First-principles data

Crystal & Case & Method & Remark & lg of the substrate-to-substrate uptake rate ratio, Ru(0001) divided by HfO2, T = 150 °C & lg of the substrate-to-substrate uptake rate ratio, Ru(0001) divided by HfO2, T = 250 °C & lg of the substrate-to-substrate uptake rate ratio, Ru(0001) divided by HfO2, T = 350 °C \\
\hline
clean Ru(0001) compared with amorphous HfO2 with an OH density of 6.7 nm⁻² & initial uptake of (cyclopentadienyl)trimethoxohafnium with no inhibitor, P_prec = 10 Pa & transition-state theory on r2SCAN+rVV10 (no better than guessing on published processes) & this method missed its lab check on sticking probabilities; first steps on ideal surfaces, not a film's selectivity; one patch of a glass that a learned potential made; this approach missed its lab check on selectivity; uptake on HfO2 may be too high; uptake on Ru(0001) may be too high & 0.0 & 0.0 & 0.0 \\